DFT results

At the DFT (r2SCAN) level, La2IrAgGe4 (lanthanum iridium silver germanide) (No. 38) shows a density of electronic states at εF of 0.31 per eV per atom. According to DFT (r2SCAN), Ca3YB24 (calcium yttrium boride) (No. 65) has a density of electronic states at εF of 0.051 per eV per atom. According to DFT (r2SCAN), Zr2AuGe2 (P4/mbm) has an average interband contribution to Im(ε) in the 800–2500 nm range of 25. According to DFT (r2SCAN), La2FeIr3As4 (lanthanum iron iridium arsenide) (No. 115) has a total DOS at the Fermi energy calculated with SOC of 0.45 per eV per atom.